We ran a tunnelling model on r²SCAN (VASP, unrelaxed) on substitutional S on Ge site 7 (3 Ti, 2 Ge and 1 Si neighbors) in plane 1 of the amorphous Ti0.50(Si,Ge)0.50/Si0.5Ge0.5 contact (wide sample 3) and found that its common logarithm of the specific contact resistance ρc in Ω·cm² is -9.08. We ran PET-MAD (a learned potential, grain ang: 18, relaxed ang: 13) on Σ9(114) Cu with C_i at both GB sites 1 and 2 and found that its grain boundary segregation energy per defect is 0.00187 eV, its interfacial energy of the grain boundary is 0.67 J m⁻² and its grain-boundary free volume is 0.544 Å. We ran r²SCAN (VASP) on O adsorbed on monolayer Ni on Cu(111) under +6% strain and found that its Ead of O at 1/4 ML coverage is -3.06 eV, its E_ads(O) from 1/4 to 1/2 ML is -2.61 eV, its adsorbate-induced work function change at 1/4 ML is 0.45 eV and its vertical vibrational frequency of oxygen at a coverage of 1/4 monolayer is 355 cm-1. When Mo Σ3(112) GB + O (interstitial, site 1) is calculated with LDA (SIESTA, on a learned potential's structure, single-ζ), the RA product is 0.9974 fΩ m². We ran PET-MAD (a learned potential, unrelaxed) on the a-Ti0.33(Si,Ge)0.67/Si0.5Ge0.5 junction (sample 3) with one Ge atom of the amorphous film (site 3, next to 4 Ti and 2 Si) replaced by As and found that its bulk-to-site segregation energy is -0.773 eV. We ran HSE06 hybrid DFT on gallium diffusion via Si⁰–Si²⁺–O in Si(001)/SiO2 interface model A (entry 32, d(Si–Si) = 2.36 Å, ∠Si–O–Si = 142°) and found that its ΔEf referenced to the same atom in the Si crystal is 2.70 eV, its final-state energy relative to the initial state of the hop is -1.80 eV and its energy barrier for the hop is 0.221 eV. When N diffusion along the Si³⁺-Si³⁺-O path at the Si(001)/SiO2 interface (model B, entry 2, Si-Si bond length 2.26 Å, Si-O-Si bond angle 125°) is calculated with PET-MAD (a learned potential), the final-state energy relative to the initial state of the hop is 4.82 eV and the energy barrier for the hop is 5.19 eV. When oxygen on +1.4%-strained Ni_ML/Rh/Cu(111) is calculated with PET-MAD (a learned potential), the Ead of O at 1/4 ML coverage is -4.05 eV, the E_ads(O) from 1/4 to 1/2 ML is -3.16 eV, the differential Ead of O (θ from 1/2 to 1 ML) is -1.55 eV and the vertical vibrational frequency of oxygen at a coverage of 1/4 monolayer is 492 cm-1. We ran r²SCAN (CP2K, relaxed) on Ge migration along Si⁰–Ge–CH2 (Ge substituting for Si³⁺ and CH2 for O) at the Si(110)/SiO2 interface (model G, entry 7, Si–Si distance 2.42 Å, Si–O–Si angle 128°) under +4.0% strain and found that its ΔEf referenced to the same atom in the Si crystal is 1.76 eV and its final-state energy relative to the initial state of the hop is 0.0379 eV. When B hopping along Ge(for Si²⁺)-O-C(for Si³⁺) at a Si(001)/SiO2 interface, model B (across 19: Si-O-Si 148°) at -1.2% strain is calculated with HSE06 (VASP, on relaxed structures, arrangements: 3), the ΔEf referenced to the same atom in the Si crystal is 2.16 eV and the final-state energy relative to the initial state of the hop is -1.09 eV. We ran r²SCAN (our DFT code, on VASP's structure) on Ga for Si in the film (site 5, with 6 Ti and 2 Si as neighbours) at a contact of amorphous Ti0.50Si0.50 on Si, sample 6 and found that its bulk-to-site segregation energy is -0.411 eV and its electron injection barrier shift is 0.0145 eV. When the Al dopant occupying Si site 1 in layer 5 of an amorphous Ti0.33(Si,Ge)0.67 contact to Si0.5Ge0.5 (1 Ge and 3 Si nearest neighbors, sample 4) is calculated with PET-MAD (a learned potential, unrelaxed), the bulk-to-site segregation energy is 0.0544 eV. When phosphorus diffusion via Si³⁺-O-Si⁴⁺ across site 3 (Si-O-Si bond angle of 128°) in model B of the SiO2/Si(001) interface is calculated with PET-MAD (a learned potential), the final-state energy relative to the initial state of the hop is 0.325 eV and the energy barrier for the hop is 1.51 eV. We ran PET-MAD (a learned potential) on oxygen on +2%-strained Pd_ML/Os/Pt(111) and found that its Ead of O at 1/4 ML coverage is -1.94 eV, its E_ads(O) from 1/4 to 1/2 ML is -1.40 eV, its differential Ead of O (θ from 1/2 to 1 ML) is -0.341 eV and its vertical vibrational frequency of oxygen at a coverage of 1/4 monolayer is 416 cm-1. When a Σ13(134) grain boundary in molybdenum with interstitial carbon at site 1 and sulfur replacing the host atom at the compressed site is calculated with PET-MAD (a learned potential), the grain boundary segregation energy per defect is -1.38 eV, the interfacial energy of the grain boundary is -0.00959 J m⁻² and the grain-boundary free volume is 0.726 Å. We ran PET-MAD (a learned potential, unrelaxed) on B_i in the film of the a-Ti0.50Si0.50/Si contact stack (site 1, coordination shell of 2 Ti, sample #23) and found that its bulk-to-site segregation energy is 0.427 eV.